Computed values

rhombohedral bismuth telluride (R$\bar{3}$m), tin substitutional on bismuth by r²SCAN+rVV10 => Bader charge of the Sn atom (defect charge 0) 0.71 e, Bader charge of the Sn atom (defect charge -1) 0.65 e